{"formula": "Sc-Hf-Ru-Rh compound ScHfRuRh", "sg": "P4mm, #99", "xc": "DFT-r2SCAN", "interband ε_2 at 0.5 eV": 61, "interband ε_2 at 0.75 eV": 43, "interband ε_2 at 1 eV": 39, "interband ε_2 at 1.25 eV": 34, "interband ε_2 at 1.5 eV": 28, "interband ε_2 at 2 eV": 14}
{"formula": "La-Cu-Ag compound La₂CuAg₂", "sg": "Amm2, #38", "xc": "DFT-r2SCAN", "interband ε_2 at 0.5 eV": 77, "interband ε_2 at 0.75 eV": 63, "interband ε_2 at 1 eV": 43, "interband ε_2 at 1.25 eV": 35, "interband ε_2 at 1.5 eV": 19, "interband ε_2 at 2 eV": 9.0}
{"formula": "lanthanum iridium antimonide LaIrSb", "sg": "I4₁md, #109", "xc": "r2SCAN+rVV10", "interband ε_2 at 3 eV": 10, "interband ε_2 at 5 eV": 8.2}
{"formula": "Ta-Nb-Au compound TaNb₂Au", "sg": "Cmmm, #65", "xc": "DFT-r2SCAN", "interband ε_2 at 0.5 eV": 93, "interband ε_2 at 0.75 eV": 60, "interband ε_2 at 1 eV": 49, "interband ε_2 at 1.25 eV": 42, "interband ε_2 at 1.5 eV": 36, "interband ε_2 at 2 eV": 21}
{"formula": "scandium zirconium sulfide Sc₆ZrS₈", "sg": "Fm-3m, #225", "xc": "DFT-r2SCAN", "interband ε_2 at 0.5 eV": 40, "interband ε_2 at 0.75 eV": 16, "interband ε_2 at 1 eV": 5.1, "interband ε_2 at 1.25 eV": 3.3, "interband ε_2 at 1.5 eV": 4.1, "interband ε_2 at 2 eV": 2.0}
{"formula": "Ag-In-Ga compound AgIn₅Ga₂", "sg": "Cmcm, #63", "xc": "DFT-r2SCAN", "interband ε_2 at 3 eV": 6.2, "interband ε_2 at 5 eV": 1.6}
{"formula": "Ca-Ni-Rh-Ga compound CaNiRh₂Ga₄", "sg": "R-3m, #166", "xc": "DFT-r2SCAN", "interband ε_2 at 0.5 eV": 49, "interband ε_2 at 0.75 eV": 32, "interband ε_2 at 1 eV": 31, "interband ε_2 at 1.25 eV": 24, "interband ε_2 at 1.5 eV": 20, "interband ε_2 at 2 eV": 14}
{"formula": "Sc-Pd-Pt compound Sc₂PdPt", "sg": "Fm-3m, #225", "xc": "DFT-r2SCAN", "interband ε_2 at 0.5 eV": 91, "interband ε_2 at 0.75 eV": 21, "interband ε_2 at 1 eV": 10, "interband ε_2 at 1.25 eV": 8.4, "interband ε_2 at 1.5 eV": 8.3, "interband ε_2 at 2 eV": 5.8}